Calculated properties

r2SCAN gives the (001) surface of Sc2Rh3Ge5 [C2/c] a workfunction of 4.41 eV.